Simulation summary

monoclinic Ga₃RhCoMg₂ (P2/m, no. 10), 2 + 2 superlattice / r2SCAN / DOS near E_F (about ±0.4 eV): 0.449 states/eV per atom
hexagonal InAu₃Cu₃Ag (P6̄m2, no. 187), 3 + 3 superlattice / r2SCAN (remark: doubtful: the k-mesh, or the interpolation on it, may be too coarse) / DOS near E_F (about ±0.4 eV): 0.257 states/eV per atom
orthorhombic BiInAu₃Sb (Cmme, no. 67), 2 + 2 superlattice / HSE06 / DOS near E_F (about ±0.4 eV): 0.396 states/eV per atom
orthorhombic GaAlNi₂Pd₂Pt₂ (Pmmm, no. 47), 1 + 1 superlattice / r2SCAN / DOS near E_F (about ±0.4 eV): 0.605 states/eV per atom / spin polarisation in the vicinity of the Fermi level: -52.61 % / maximum atom-resolved spin moment: 0.670 Bohr magnetons
orthorhombic Rh₂CaSrO₂ (Pmmm, no. 47), 2 + 2 superlattice / TM / DOS near E_F (about ±0.4 eV): 0.657 states/eV per atom
monoclinic Sn₃InAlSr₂ (Cm, no. 8), 1 + 1 superlattice / PBEsol / DOS near E_F (about ±0.4 eV): 0.409 states/eV per atom
cubic Mn₄TiZr (F4̄3m, no. 216) / LDA (VWN) / DOS near E_F (about ±0.4 eV): 1.349 states/eV per atom / spin polarisation in the vicinity of the Fermi level: 13.35 % / maximum atom-resolved spin moment: 0.518 Bohr magnetons
MoNi3Pd4 (P-4m2) / PBEsol / DOS near E_F (about ±0.4 eV): 1.290 states/eV per atom
Sc3BiSeS (Pmmn), 2 + 2 superlattice / r2SCAN / DOS near E_F (about ±0.4 eV): 0.524 states/eV per atom
monoclinic IrNiTa₂P₂ (P2₁/m, no. 11), 4 + 4 superlattice / PBEsol / DOS near E_F (about ±0.4 eV): 0.476 states/eV per atom
tetragonal NiLaSiN (P4/nmm, no. 129) / r2SCAN+rVV10 / DOS near E_F (about ±0.4 eV): 0.431 states/eV per atom
MoNi (Pmma) / r2SCAN / DOS near E_F (about ±0.4 eV): 0.816 states/eV per atom
SrCaAu2Zn2 (P21/c), 2 + 2 superlattice / r2SCAN / DOS near E_F (about ±0.4 eV): 0.500 states/eV per atom
monoclinic PtSnZr₂ (C2/m, no. 12), 4 + 4 superlattice / PBEsol / DOS near E_F (about ±0.4 eV): 0.671 states/eV per atom
monoclinic Ga₂Al₂WCrTi₄ (P2/m, no. 10), 2 + 2 superlattice / r2SCAN / DOS near E_F (about ±0.4 eV): 0.605 states/eV per atom / spin polarisation in the vicinity of the Fermi level: -16.00 % / maximum atom-resolved spin moment: 3.579 Bohr magnetons
cubic CoRh₃ (Pm3̄m, no. 221) / PBEsol (remark: doubtful) / DOS near E_F (about ±0.4 eV): 1.482 states/eV per atom
Ti2Pd3Pt3 (R-3m), 1 + 1 superlattice / LAK (remark: doubtful: the average over energy may be far from the value at the Fermi level itself, and can even change the other way) / DOS near E_F (about ±0.4 eV): 0.614 states/eV per atom
rhombohedral Sn₂Cr₃V₃ (R3̄, no. 148), 2 + 2 superlattice / HSE06 / DOS near E_F (about ±0.4 eV): 0.444 states/eV per atom
rhombohedral IrCo₃TaNb (R3m, no. 160) / r2SCAN / DOS near E_F (about ±0.4 eV): 0.929 states/eV per atom / spin polarisation in the vicinity of the Fermi level: -17.71 % / maximum atom-resolved spin moment: 1.686 Bohr magnetons
CsCl-type MnNi / r2SCAN / DOS near E_F (about ±0.4 eV): 0.488 states/eV per atom / spin polarisation in the vicinity of the Fermi level: -37.01 % / maximum atom-resolved spin moment: 3.861 Bohr magnetons
HfZrCN (P-6m2), 2 + 2 superlattice / r2SCAN-L / DOS near E_F (about ±0.4 eV): 0.292 states/eV per atom
rhombohedral NbSeS (R3m, no. 160), 4 + 4 superlattice / vdW-DF3-opt1 / DOS near E_F (about ±0.4 eV): 0.730 states/eV per atom
monoclinic PtNiFe₂V (P2/m, no. 10), 1 + 1 superlattice / r2SCAN (remark: doubtful) / DOS near E_F (about ±0.4 eV): 0.779 states/eV per atom / spin polarisation in the vicinity of the Fermi level: -35.50 % / maximum atom-resolved spin moment: 2.855 Bohr magnetons
hexagonal WZnN₂ (P6₃mc, no. 186) / PBEsol / DOS near E_F (about ±0.4 eV): 0.055 states/eV per atom
B2 AlPt (Pm3̄m, no. 221) / LDA+SOC / DOS near E_F (about ±0.4 eV): 0.349 states/eV per atom
orthorhombic Ge₂AsP (Amm2, no. 38), 1 + 1 superlattice / LDA / DOS near E_F (about ±0.4 eV): 0.262 states/eV per atom
monoclinic Ag₂TiHf (P2₁/m, no. 11), 2 + 2 superlattice / PBEsol (remark: doubtful: the average over energy may be far from the value at the Fermi level itself, and can even change the other way) / DOS near E_F (about ±0.4 eV): 0.525 states/eV per atom
orthorhombic RuAlTi (Pmma, no. 51), 2 + 2 superlattice / PBEsol / DOS near E_F (about ±0.4 eV): 0.660 states/eV per atom / Hill-averaged shear modulus G_H: 65.13 GPa / Hill Young's modulus E_H: 170.8 GPa / Voigt-Reuss-Hill Poisson ratio ν_VRH: 0.311 / polycrystalline longitudinal sound velocity: 6.011 km s⁻¹ / aggregate shear-wave velocity V_S: 3.146 km s⁻¹
ZrNbMo2Si2 (Pmn21) / r2SCAN+D3(BJ)-ATM / DOS near E_F (about ±0.4 eV): 0.555 states/eV per atom
hexagonal CdNi₃ (P6₃/mmc, no. 194) / r2SCAN / DOS near E_F (about ±0.4 eV): 0.916 states/eV per atom / spin polarisation in the vicinity of the Fermi level: -60.65 % / maximum atom-resolved spin moment: 0.551 Bohr magnetons
monoclinic BiFe₂Sr₂AsN (Cm, no. 8), 1 + 1 superlattice / LDA (remark: not the ground state; doubtful) / DOS near E_F (about ±0.4 eV): 0.668 states/eV per atom
tetragonal NiAu₄ (I4/mmm, no. 139) / PBEsol (remark: doubtful: the average over energy may be far from the value at the Fermi level itself, and can even change the other way) / DOS near E_F (about ±0.4 eV): 0.725 states/eV per atom